Simulation summary

Q: What does r2SCAN meta-GGA give for B$_{2}$CaO$_{6}$V (space group P$\bar{1}$, no. 2)?
A: The formation energy from the elements is -2.8 eV per atom.

Task: estimate the HSE06 hybrid DFT result for BrFHg$_{4}$O$_{2}$ (space group Pc, no. 7).
Answer: calculated smallest valence-to-conduction band separation at the same k-point 2.82 eV